cubic lutetium dihydride; DFT-PBE; mean density of states in a window of roughly ±0.2 eV centred on EF: 0.191 states/eV per atom; average electron speed at the Fermi level: 7.226 10⁵ m/s
MoP2 (molybdenum diphosphide) in P6/mmm, no. 191; DFT-r2SCAN; mean density of states in a window of roughly ±0.2 eV centred on EF: 0.553 states/eV per atom; average electron speed at the Fermi level: 5.945 10⁵ m/s